Calculated properties

CdO$_3$Zn$_2$ (Imm2, No. 44), ε$_{biax}$ = +0.75% in the (001) plane by HSE06@PBE => calculated E$_g$ (direct) 1.726 eV